r2SCAN+rVV10 gives La8AsSe3S4 [R-3m] a reflectance (450 nm) of 20 %, a reflectance (550 nm) of 11 %, a reflectance (633 nm) of 33 % and a reflectance (650 nm) of 42 %.